compound & symmetry & case & theory & remark & highest phonon wavenumber at q = 0 (without LO–TO splitting) [cm⁻¹] \\
\hline
YAgS$_{2}$ & P2/m & - & DFT (r2SCAN) & without LO-TO splitting & 318 \\
BaSrZnP2 & Cmc21 & - & DFT (PBEsol) & without LO-TO splitting & 275 \\
KTlS & P2$_{1}$/m & - & hybrid DFT (HSE06) & without LO-TO splitting & 205 \\
ordered CsK$_{0.5}$Rb$_{0.5}$AuP & Pm & at 4 GPa & DFT (PBEsol) & without LO-TO splitting & 338 \\
Sc$_{2}$Au$_{2}$CuZnAl$_{2}$ & P-4m2 & - & PET-MAD-S 1.6 (machine-learned potential) & without LO-TO splitting & 280 \\
ZrPd & P4/nmm & - & hybrid DFT (HSE06) & without LO-TO splitting & 212 \\
BiBr$_{3}$ & C2/m & - & rVV10 & without LO-TO splitting & 158 \\
Ag$_{2}$CO$_{3}$ & P2$_{1}$/m & - & DFT (PBEsol) & without LO-TO splitting & 1496 \\